β-Si3N4(0001) with Cl and NH coverages of 6.0 and 6.0 nm⁻², reaction MoCl5 → MoCl4(Cl)* + Cl* (in which the surface's Si-Cl bond parts, with what it took from the surface in brackets), 1.50 nm² supercell / r²SCAN+rVV10 / Bader charge of the reacting Si atom at the transition state: 3.00 e / Bader charge of the reacting Mo atom at the transition state: 2.11 e
Cl-covered α-cristobalite SiO2(101) (Cl coverage 4.9 nm⁻²), reaction Cl* + RuO4 → RuO4Cl* (bound by one of its O in the place of that Cl), 1.63 nm² supercell / r²SCAN+rVV10 / Bader charge of the reacting Si atom at the transition state: 3.30 e / Bader charge of the reacting Cl atom at the transition state: -0.67 e / Bader charge of the reacting Ru atom at the transition state: 2.41 e / Bader charge of the reacting O atom at the transition state: -0.95 e
amorphous Al2O3 with 7.2 OH per 100 Å² of surface, reaction O-[C4H12NSi]* + MoO2(acac)2 → O-MoO(acac)2(O[C4H12NSi])* (MoO2(acac)2 = bis(acetylacetonato)dioxomolybdenum) at a full inhibitor layer of bis(dimethylamino)dimethylsilane (bound by SiMe2(NMe2)2 + H* → SiC4H12N* + C2H7N; 1.8 per nm²), 1.11 nm² supercell / r²SCAN+rVV10 (remark: one patch of a glass that a learned potential made; the slab has a lower form) / Bader charge of the reacting Si atom at the transition state: 3.12 e / Bader charge of the reacting Mo atom at the transition state: 2.74 e